RPBE gives a (10-10)-oriented surface of Pt2Si3 [P63/mmc, #194] an energy of hydrogen adsorption with the revised Perdew–Burke–Ernzerhof (RPBE) functional of -0.526 eV, an E_ads of CO (RPBE) of -0.51 eV and a RPBE-calculated ΔE_ads(H) − ΔE_ads(CO) of -0.02 eV.
r²SCAN gives tetragonal Nb3Si a crystal elongation from the Wulff construction of 1.07, a flatness of the equilibrium crystal shape of 1, a Wulff area fraction of the main facet family of 30 %, an average surface energy γ_avg of the Wulff particle of 2.431 J/m^2, a formation energy at a particle size of 5 nm of -0.159 eV atom⁻¹ and an equilibrium crystal shape (ECS) sphericity Ψ of 0.96.
the study of adsorption in HSE06 (starting from r2SCAN's structures) gives the (111) surface of Y2MgTe4 [Fd-3m] (remark: at this coverage) a H adsorption energy (HSE06) of 0.57 eV.
RPBE predicts that a (101)-oriented surface of CaCu6In6 [Immm, #71] (slab: large) (remark: relaxed again to a volume 8% larger than its try's) has an E_ads of COOH (RPBE) of -1.22 eV, an E_ads of HCOO (RPBE) of -1.97 eV and a COOH adsorption energy minus HCOO adsorption energy using the RPBE functional of 0.754 eV.
band alignment in G0W0 (on r2SCAN's bands) gives a (0001)-oriented surface of bismuth(III) azide (Bi(N3)3) [R-3, #148] an IP (G0W0) of 8.42 eV and a G0W0 electron affinity of the most stable surface of 4.05 eV.
r²SCAN predicts that lithium tetrathiophosphate (Li3PS4) [Pmn21, #31] has a V/N of 19.7 A^3/atom.
r2SCAN+D4 predicts that Ge2Te3 [P-31m, #162] has an interlayer sliding barrier of 1.84 meV Å⁻².
r2SCAN+rVV10 gives YBiMgSe4 [P2/m, #10] a bulk elastic modulus of 51 GPa.
r2SCAN+rVV10 gives BaLaAuS3 [Cmcm, #63] a shear modulus of 25 GPa and a modulus of elasticity of 65 GPa.
r²SCAN gives Ba2SiTe4 [P21/m, #11] a theoretical electronic band gap of 1.51 eV.
r²SCAN gives EuNb8O14 [Pbam, #55] (remark: the magnetic order is undecided) a net magnetic moment μ of 0.30 μB per atom.
r²SCAN gives Pr3ErO6 [Ia-3, #206] a heat of formation of -3.66 eV atom⁻¹.